DFT results

Formula, Symmetry, Theory, Remark, Result
ordered Sr₀.₅Ca₀.₅N₂, C2, SevenNet-l3i5 (machine-learned potential), -, atomic volume 15 A^3/atom
Pt₂AuCu₅, I4/mmm, r2SCAN+SOC, -, E_form -0.1 eV atom⁻¹
TiTaMnNi, F4̄3m, DFT (r2SCAN), "doubtful: the cells may be in different spin or electronic states, so their differences needn't come from the stated change", N(E) within ~0.2 eV of E_F 1.100 states/eV per atom; mean Fermi velocity ⟨v_F⟩ 2.832 10⁵ m/s
NaAlH₂, Cmcm, GW (G0W0 from HSE06), -, calculated bandgap energy 2.0 eV